Calculated properties

- titanium platinum nitride Ti2PtN [R-3m]: PBEsol elastic constant C13 153.2 GPa, elastic constant C33 448.4 GPa, elastic constant C44 90.42 GPa, Drude plasma energy (mean over directions) 4.218 eV, Drude plasma energy (in the basal plane) 4.916 eV, resistivity times mean free path, ρλ (mean over directions) 11.99 10⁻¹⁶ Ω m²
- MgGeSe2 [P-3m1]: vdW-DF-cx lowest optical phonon at the zone centre (negative if imaginary) 87.54 cm⁻¹